Simulation summary

r2SCAN predicts that Co$_3$Y$_2$ (space group Immm) has a d ln μ/d ln V of the magnetic moment μ of 0.85 and an inverse volume compressibility of 93.5 GPa. r2SCAN gives NTiZnZr$_2$ (space group P4/mmm) a d ln μ/d ln V of the magnetic moment μ of 1.52 and an inverse volume compressibility of 153 GPa.